Formula	System	Method	Remark	Result
clean W(110) surface	Ga atom (in CH3Ga; bonded to C, and to 4 W of the surface) of reacted GaMe3 (split into CH3Ga (on W) and 2 × CH3 (on W)), θ = 0.88 nm⁻²	PBEsol ΔSCF on r²SCAN+rVV10 geometries	its lab check passed, but had no case like this; its calibration, in a metal, may not carry over; other products may be lower	core-level Ga 2p3/2 binding energy (from the Fermi level, calibrated to one measured line) 1115.82 eV
amorphous InGaZnO4 with 6.9 OH groups/nm²	surface Ga atom (bonded to 3 O, and to O of the adsorbate; 1.3 Å below the adsorbate-free surface's top heavy atom) beside intact adsorbed O3, θ = 0.86 nm⁻²	r²SCAN ΔSCF on r²SCAN+rVV10 geometries	its lab check passed, but had no case like this; one small patch, and a learned potential made the glass; the surface is metastable, as it has a lower form; its calibration, in a metal, may not carry over; a bond of the surface opens	core-level Ga 2p3/2 binding energy (from the vacuum level of the adsorbate-free surface, calibrated to one measured line) 1122.18 eV
hydroxylated β-Ga2O3(010), with 5.8 terminal OH and 5.8 bridging OH per nm²	surface Ga atom (bonded to 4 O, and to S of the adsorbate; 1.9 Å below the adsorbate-free surface's top heavy atom) beside the adsorbed product of the step OH* + EtSH → SEt* + H2O, coverage 0.73 per nm²	HSE06 ΔSCF on r²SCAN+rVV10 geometries	its lab check passed, but had no case like this; its calibration, in a metal, may not carry over; the product may have lower forms	core-level Ga 2p3/2 binding energy (from the vacuum level of the adsorbate-free surface, calibrated to one measured line) 1122.65 eV
bare GaN(10-10)	surface Ga atom (bonded to 4 N; 0.8 Å below the surface's top heavy atom; one of 6 alike)	PBEsol ΔSCF on r²SCAN+rVV10 geometries	its lab check passed, but had no case like this; its calibration, in a metal, may not carry over	core-level Ga 2p3/2 binding energy (from the vacuum level, calibrated to one measured line) 1121.18 eV
clean Cu(111) surface	Ga atom (in ClGa; bonded to Cl, and to 3 Cu of the surface) of reacted GaCl3 (split into ClGa (on Cu) and 2 × Cl (on Cu)), θ = 1.14 nm⁻²	r²SCAN ΔSCF on r²SCAN+rVV10 geometries	its lab check passed, but had no case like this; its calibration, in a metal, may not carry over; other products may be lower	core-level Ga 2p3/2 binding energy (from the Fermi level, calibrated to one measured line) 1116.89 eV
pristine (-111) facet of m-HfO2	Ga atom (bonded to 3 C, and to O of the surface) of intact adsorbed GaMe3, θ = 0.76 nm⁻²	PBEsol ΔSCF on r²SCAN+rVV10 geometries	its lab check passed, but had no case like this; its calibration, in a metal, may not carry over	core-level Ga 2p3/2 binding energy (from the vacuum level of the adsorbate-free surface, calibrated to one measured line) 1121.25 eV
surface-hydroxylated (0001) α-Al2O3 (areal density of bridging OH = 15.3 nm⁻²)	Ga atom (bonded to 3 C, and to O of the surface) of intact adsorbed GaMe3, θ = 0.73 nm⁻²	PBEsol ΔSCF on r²SCAN+rVV10 geometries	its lab check passed, but had no case like this; its calibration, in a metal, may not carry over	core-level Ga 2p3/2 binding energy (from the vacuum level of the adsorbate-free surface, calibrated to one measured line) 1120.82 eV
pristine C54 TiSi2(001)	Ga atom (bonded to 3 C, and to Si and Ti of the surface) of intact adsorbed GaMe3, θ = 0.64 nm⁻²	PBEsol ΔSCF on r²SCAN+rVV10 geometries	its lab check passed, but had no case like this; the thin slab distorts; the surface is metastable, as it has a lower form; its calibration, in a metal, may not carry over; at best metastable, as a reacted form is lower	core-level Ga 2p3/2 binding energy (from the Fermi level, calibrated to one measured line) 1116.23 eV
clean Ru(0001) surface	Ga atom (in ClGa; bonded to Cl, and to 3 Ru of the surface) of reacted GaCl3 (split into ClGa (on Ru) and 2 × Cl (on Ru)), θ = 0.99 nm⁻²	r²SCAN ΔSCF on r²SCAN+rVV10 geometries	its lab check passed, but had no case like this; its calibration, in a metal, may not carry over; other products may be lower	core-level Ga 2p3/2 binding energy (from the Fermi level, calibrated to one measured line) 1116.38 eV
bare GaAs (110) substrate	surface Ga atom (bonded to 3 As, and to O of the adsorbate; 0.5 Å below the adsorbate-free surface's top heavy atom; one of 2 alike) beside intact adsorbed MoO2Cl2, θ = 0.74 nm⁻²	PBEsol ΔSCF on r²SCAN+rVV10 geometries	its lab check passed, but had no case like this; its calibration, in a metal, may not carry over	core-level Ga 2p3/2 binding energy (from the vacuum level of the adsorbate-free surface, calibrated to one measured line) 1121.75 eV
Mo(110) surface with a 1/2 ML (2×1) oxygen overlayer in threefold sites	Ga atom (in C4H10Ga; bonded to 2 C, and to 2 O of the surface) of reacted GaEt3 (split into C4H10Ga (on O) and C2H5 (on Mo)), θ = 0.89 nm⁻²	r²SCAN ΔSCF on r²SCAN+rVV10 geometries	its lab check passed, but had no case like this; its calibration, in a metal, may not carry over; other products may be lower	core-level Ga 2p3/2 binding energy (from the Fermi level, calibrated to one measured line) 1117.32 eV
gaseous gallium monochloride (GaCl)	Ga atom (bonded to Cl), isolated molecule	RPBE ΔSCF on r²SCAN+rVV10 geometries	its lab check passed, but lacked some of these elements; its calibration, in a metal, may not carry over	core-level Ga 2p3/2 binding energy (from the vacuum level, calibrated to one measured line) 1125.19 eV
(0001)-oriented wurtzite-phase ZnO, surface-hydroxylated to 5.6 bridging OH groups/nm²	Ga atom (in C2H6Ga; bonded to 2 C, and to 2 O of the surface) of reacted GaMe3 (split into C2H6Ga (on O) and CH3 (on Zn)), θ = 0.92 nm⁻²	HSE06 ΔSCF on r²SCAN+rVV10 geometries	its lab check passed, but had no case like this; the slab has an unscreened polarization field; the slab's own field lowers the top's lines by roughly 0.2 eV against the substrate's; its calibration, in a metal, may not carry over; other products may be lower	core-level Ga 2p3/2 binding energy (from the vacuum level of the adsorbate-free surface, calibrated to one measured line) 1120.40 eV
bare Si(100), with buckled dimers (p(2×2))	Ga atom (bonded to Si of the surface) of reacted GaCl3 (split into Ga (on Si) and 3 × Cl (on Si)), coverage 0.85 per nm²	r²SCAN ΔSCF on r²SCAN+rVV10 geometries	its lab check passed, but had no case like this; its calibration, in a metal, may not carry over; other products may be lower	core-level Ga 2p3/2 binding energy (from the vacuum level of the adsorbate-free surface, calibrated to one measured line) 1122.85 eV
OH-terminated α-cristobalite SiO2(101) bearing 4.9 single Si–OH groups per square nanometer	Ga atom (in C2H6GaO; bonded to O and C, and to 2 O of the surface) of the adsorbed product of the step O-GaEt2* + H2O → O-GaEt(OH)* + C2H6 (earlier: GaEt3 binds at O-H and loses Et as C2H6), θ = 0.61 nm⁻²	PBEsol ΔSCF on r²SCAN+rVV10 geometries	its lab check passed, but had no case like this; its calibration, in a metal, may not carry over; the product may have lower forms	core-level Ga 2p3/2 binding energy (from the vacuum level of the adsorbate-free surface, calibrated to one measured line) 1123.34 eV